Simulation summary

When Sc2WC3 [P3112] is calculated with Meep, on r2SCAN, the contrast of the mask's dense lines is 95.4 % and the mask's difference in best focus between two pitches is 6.7 nm.
We ran Meep, on r2SCAN+rVV10 on Ca3 Hg2 Se3 [P4/mmm, no. 123] and found that its contrast of the mask's dense lines is 98.6 % and its mask's difference in best focus between two pitches is 5.7 nm.
When Th3Sn2S3 [I4/mmm] is calculated with Meep, on r2SCAN+rVV10, the contrast of the mask's dense lines is 96.0 % and the mask's difference in best focus between two pitches is 5.5 nm.
We ran Meep, on r2SCAN on B2 Mo1 Ni1 [Pnma, no. 62] and found that its contrast of the mask's dense lines is 96.4 % and its mask's difference in best focus between two pitches is 5.6 nm.
When Hf1 Sb1 Ta2 [Cmcm, no. 63] is calculated with Meep, on r2SCAN+rVV10, the contrast of the mask's dense lines is 92.8 % and the mask's difference in best focus between two pitches is 7.5 nm.
When Fe2Ir [Cmcm] is calculated with Meep, on r2SCAN, the contrast of the mask's dense lines is 93.8 % and the mask's difference in best focus between two pitches is 11.8 nm.
When Hf2InB2 [P-6m2] is calculated with Meep, on r2SCAN, the contrast of the mask's dense lines is 96.0 % and the mask's difference in best focus between two pitches is 6.3 nm.
When Nb4 O7 Ta6 [P4/mmm, no. 123] is calculated with Meep, on r2SCAN, the contrast of the mask's dense lines is 94.9 % and the mask's difference in best focus between two pitches is 7.9 nm.
When Ge1 Ir3 [I4/mcm, no. 140] is calculated with Meep, on r2SCAN, the contrast of the mask's dense lines is 94.6 % and the mask's difference in best focus between two pitches is 7.2 nm.
When Ba1 Ir1 Si3 [I4mm, no. 107] is calculated with Meep, on r2SCAN, the contrast of the mask's dense lines is 93.6 % and the mask's difference in best focus between two pitches is 7.6 nm.
When Be2 Mn1 [P6_3/mmc, no. 194] is calculated with Meep, on r2SCAN, the contrast of the mask's dense lines is 96.4 % and the mask's difference in best focus between two pitches is 6.3 nm.
When Hf1 Lu3 Pt4 Sn4 [P-62m, no. 189] is calculated with Meep, on r2SCAN, the contrast of the mask's dense lines is 94.6 % and the mask's difference in best focus between two pitches is 7.0 nm.
When Y2Ir3Cu [P63/mmc] is calculated with Meep, on r2SCAN, the contrast of the mask's dense lines is 94.6 % and the mask's difference in best focus between two pitches is 7.5 nm.
When B4 Os1 Re1 [Pmm2, no. 25] is calculated with Meep, on r2SCAN, the contrast of the mask's dense lines is 96.2 % and the mask's difference in best focus between two pitches is 5.6 nm.
When TaWAs2 [P-6m2] is calculated with Meep, on r2SCAN, the contrast of the mask's dense lines is 94.2 % and the mask's difference in best focus between two pitches is 4.8 nm.
We ran Meep, on r2SCAN on Hf4 Ir1 Pt3 Sn4 [P-43m, no. 215] and found that its contrast of the mask's dense lines is 93.8 % and its mask's difference in best focus between two pitches is 6.7 nm.
We ran Meep, on r2SCAN on B2 Ni1 W1 [Pmma, no. 51] and found that its contrast of the mask's dense lines is 96.7 % and its mask's difference in best focus between two pitches is 5.4 nm.
We ran Meep, on r2SCAN on B1 Fe1 Ta1 [P-62m, no. 189] and found that its contrast of the mask's dense lines is 94.6 % and its mask's difference in best focus between two pitches is 6.5 nm.
When B1 Fe1 Re1 [Pnma, no. 62] is calculated with Meep, on r2SCAN, the contrast of the mask's dense lines is 94.9 % and the mask's difference in best focus between two pitches is 6.6 nm.
When WNiB [Pnma] is calculated with Meep, on r2SCAN, the contrast of the mask's dense lines is 94.4 % and the mask's difference in best focus between two pitches is 6.3 nm.
When Al2 Ir3 Mn1 [P-3m1, no. 164] is calculated with Meep, on r2SCAN, the contrast of the mask's dense lines is 97.7 % and the mask's difference in best focus between two pitches is 5.6 nm.
We ran Meep, on r2SCAN+rVV10 on HfTaWSb [Cmcm] and found that its contrast of the mask's dense lines is 92.6 % and its mask's difference in best focus between two pitches is 7.9 nm.
When CuAl2-type Ta2Ni [I4/mcm] is calculated with Meep, on r2SCAN, the contrast of the mask's dense lines is 93.1 % and the mask's difference in best focus between two pitches is 8.1 nm.
We ran Meep, on r2SCAN on MnRuSn [F-43m] and found that its contrast of the mask's dense lines is 96.6 % and its mask's difference in best focus between two pitches is 7.8 nm.